DFT results

[DFT-r2SCAN] V7Os5Be4 in P2: ΔEf = -0.3 eV per atom